With r2SCAN, we obtain for a (001) slab of Al2Cu (thickness ≈ 13 Å, indexed as {111} in the underlying cubic cell, Rh substituted for the outermost Cu) a computed band gap of 0.00 eV. Calculations on the (10-10) facet of N3V2Zr (space group P-3m1) (5.2 Å slab) with vdW-DF2 (remark: doubtful: it includes the strain energy of another functional's geometry) yield a surface formation energy of 1.83 J m-2. With PET-OMat-S (machine-learned potential), we obtain for the (0001) surface of Fe3Ni2 (space group R-3m) (8.1 Å film) a surface formation energy of 2.22 J m-2. With PBEsol, we obtain for ordered In0.5Ga0.5S (space group Pmn2_1) a cell parameter a of 3.797 Å, a b-axis length of 10.21 Å and a lattice parameter c of 4.354 Å.